1. Zr3Fe2Cu2P4 in P-3m1, Hf substituting for Zr (next to 6 Cu and 6 P), 1 in 9: SOGGA11 substitution energy 0.44 eV